Computed values

At the harmonic transition-state theory on optB88-vdW//rev-vdW-DF2 level, C6* chain cleavage to CCCCC* and C* on Mo(110) (chain-C6: a chain of bare carbon atoms) (remark: the same calculation in rev-vdW-DF2 missed its lab check on barriers) shows a log10 of the forward rate constant in s⁻¹ at 200 °C of -2.1, a log10 of the forward rate constant in s⁻¹ at 300 °C of 0.6, a log10 of the forward rate constant in s⁻¹ at 400 °C of 2.5 and a log10(k_rev/s⁻¹) at 300 °C, per site at unit coverages of -0.1. According to harmonic transition-state theory on rev-vdW-DF2, Ru(CH₂CHCH₂)(CH₂CHCH)* → Ru(CH₂CHCH₂)* + CH₂CHCH* on Ru(0001) (remark: this method missed its lab check on barriers) has a log10 of the forward rate constant in s⁻¹ at 200 °C of 8.1, a log10 of the forward rate constant in s⁻¹ at 300 °C of 9.1, a log10 of the forward rate constant in s⁻¹ at 400 °C of 9.8 and a log10(k_rev/s⁻¹) at 300 °C, per site at unit coverages of 9.5.